DFT results

[r²SCAN+rVV10] AlHf₂Pt₂Sb [Fdd2], neutral Sb antisite on the Al site, 24 atoms per supercell, pure elements as reference (remark: doubtful: it includes the strain energy of another functional's geometry): defect formation energy = 2.02 eV
[r2SCAN] Cu6TaVTe8 [P-4m2]: lattice constant a = 8.391 Å, lattice constant c = 5.932 Å
[MACE-MPA-0 (machine-learned potential)] SrZn2 [P63/mmc], (10-10) surface, 15.0 Å film: surface energy = 0.47 J/m2
[HSE06] ClO₂SbSr [P2₁/m], (010) facet, d_slab = 8.3 Å: surface energy = 0.38 J/m2
[HSE06] Ni₈Ru [I4/mmm], (100) facet, d_slab = 11.2 Å: net moment = 1.03 μB/atom
[r²SCAN+D3(BJ)] Ca2LaRuO6 [Pc] (remark: not the ground state): largest spin moment on one atom = 1.796 μB
[PBEsol] Ni₅PdSe₈ [I4̄m2], neutral Pd antisite on the Se site (next to 4 Ni), 28 atoms per supercell, pure elements as reference: defect formation energy = 1.75 eV
[PBEsol+SOC] AuCu3-type uranium trialuminide, (111) facet, d_slab = 12.2 Å (remark: not the ground state; doubtful): work function = 3.71 eV
[PBEsol] In2GaAl3As6 [P1], Si substituting for Ga, 1 in 4 (remark: doubtful): substitution energy = 1.21 eV
[HSE06] MoV₆ [C2/m], (100) facet, d_slab = 8.9 Å (remark: doubtful: it includes the strain energy of another functional's geometry): surface energy = 2.96 J/m2
[HSE06] CdHg₄S₂Se₃ [Imm2], (010) facet, d_slab = 8.5 Å: calculated smallest direct gap = 1.452 eV
[PBEsol] NiMo3Al2B4 [Cm]: density of states within about 0.4 eV of the Fermi level = 0.514 states/eV per atom, energy of mixing from Ni2AlB2 and Mo2AlB2 in the Cmmm structure = 72.36 meV/atom
[r²SCAN+SOC] Au₅In₂Pd [Pbam] (remark: doubtful: it includes the strain energy of another functional's geometry): energy of formation = -0.21 eV/atom
[MACE-MPA-0 (machine-learned potential)] MgAg2SnSe4 [I-4], Pb substituting for Sn, 1 in 4: substitution energy = 0.87 eV
[r2SCAN] GeO₁₂SnW₂Zn₂ [P3̄] (remark: doubtful): hole mass (harmonic mean over directions) = 3.796 m_e
[PBEsol] ZrVSe4 [P21], (001) surface, 13.1 Å film: density of states within about 0.2 eV of the Fermi level = 0.389 states/eV per atom, spin polarisation near the Fermi level = 93.22 %, largest spin moment on one atom = 1.111 μB
[r2SCAN] RhTi₂ [I4/mmm], (001) facet, d_slab = 4.8 Å: work function = 3.76 eV
[HSE06] Al₂Cu₃Ni₃ [R3m], substitutional Ag impurity at the Cu site (next to 4 Al, 1 Cu and 3 Ni), on 1 of 12 sublattice sites: density of states within about 0.4 eV of the Fermi level = 0.358 states/eV per atom
[r2SCAN] δ-molybdenum mononitride [P6₃mc], substitutional Pd impurity at the Mo site (site 1 of 2), on 1 of 16 sublattice sites (remark: doubtful: a reported test of magnetic order or of stability may not show what is said of it): mean distance from the doped site to its 6 nearest neighbours = 2.306 Å
[r2SCAN] Mg₃O₇Zn₄ [Imm2], neutral missing Zn atom (site 2 of 2), 28 atoms per supercell, pure elements as reference: defect formation energy = 6.35 eV
[HSE12s] OSc₃ [P6₃22], (112̄0) facet, d_slab = 13.9 Å: calculated band gap = 0.00 eV
[v2-sregTM] AlMg₂Pt₃ [Cmmm], (010) facet, d_slab = 12.3 Å: work function = 4.58 eV
[MACE-MPA-0 (machine-learned potential)] Al₃CoSc₃Sn₂ [P6̄2m]: volume = 19.1 Å³/atom
[r2SCAN] Cu₂Pt₉W [P4/mmm], substitutional Fe impurity at the Cu site, on 1 of 8 sublattice sites (remark: doubtful): net spin moment of the cell = 5.202 μB
[PBEsol] AlNi₄Zn [C2/m], (100) facet, d_slab = 7.6 Å: surface energy = 2.32 J/m2
[DD-RSH-CAM] LiNbO3-type zinc tin trioxide [R3c], substitutional Pd impurity at the Sn site, on 1 of 8 sublattice sites: calculated widest gap near the Fermi level = 4.850 eV, calculated gap between filled and empty levels = 4.850 eV; vs measured: undoped ZnSnO3 (R3c): band gap 3.4 eV
[HISS] In₂Rh [Fm3̄m], (111) facet, d_slab = 14.5 Å: calculated band gap = 0.00 eV
[PBEsol] MnRuTa₂ [P4/mmm], (110) facet, d_slab = 6.5 Å: work function = 4.73 eV
[PBEsol] c-titanium disulphide: calculated band gap = 0.00 eV; vs measured: TiS2 (C6, P-3m1): optical gap 0.7 eV (298 K, Ti1+xS2, x near 0)
[r²SCAN+D3(BJ)] Ge₂N₈SiSn₃ [R3m], substitutional O impurity at the N site (site 1 of 4), on 1 of 32 sublattice sites: substitution energy = -1.74 eV
[HSE06] Ga₂HgS₂Se₂ [C2], neutral Li at an interstitial site, 35 atoms per supercell: calculated widest gap near the Fermi level = 2.121 eV, calculated gap between filled and empty levels = 0.000 eV
[r2SCAN] BiCsGaH [P3m1] (remark: doubtful: so small a gap may close between the k-points): calculated band gap = 0.07 eV